{"formula": "CuAu-type In0.5Ga0.5As", "case": "S-vacancy pair (S_As–V_As), alternating In and Ga (001) planes (real alloy largely random), charge state 0", "xc": "DFT (r2SCAN)", "remark": "such values missed their lab check; one k-point can split like atoms by about 0.3 eV", "initial-state As 3d binding-energy shift from the perfect crystal (one atom 2.9 Å from the defect's centre, the lower in value of 2 sorts there) [eV]": -0.12, "initial-state As 3d binding-energy shift from the perfect crystal (one atom 2.9 Å from the defect's centre, the higher in value of 2 sorts there) [eV]": 0.05, "initial-state As 3d binding-energy shift from the perfect crystal (one atom 4.5 Å from the defect's centre) [eV]": 0.21, "initial-state As 3d binding-energy shift from the perfect crystal (one atom 4.7 Å from the defect's centre) [eV]": -0.03, "initial-state As 3d binding-energy shift from the perfect crystal (one atom 5.1 Å from the defect's centre) [eV]": -0.29, "initial-state As 3d binding-energy shift from the perfect crystal (one atom 5.3 Å from the defect's centre) [eV]": 0.02}
{"formula": "zinc-blende GaAs", "sg": "F-43m", "case": "Ga on As's site next to a vacancy of As, charge -1", "xc": "DFT (r2SCAN)", "remark": "such values missed their lab check; one k-point can split like atoms by about 0.3 eV", "initial-state As 3d binding-energy shift from the perfect crystal (one atom 5.3 Å from the defect's centre, the lower in value of 2 sorts there) [eV]": -0.34, "initial-state As 3d binding-energy shift from the perfect crystal (one atom 5.3 Å from the defect's centre, the higher in value of 2 sorts there) [eV]": -0.23, "initial-state As 3d binding-energy shift from the perfect crystal (one atom 5.9 Å from the defect's centre) [eV]": -0.17}